| crystal | space group | theory | remark | total energy with respect to the Pm structure [meV atom⁻¹] |
|---|---|---|---|---|
| SnSi2 | P6/mmm, #191 | DFT-LDA | doubtful: it includes the strain energy of another functional's geometry | 256.1 |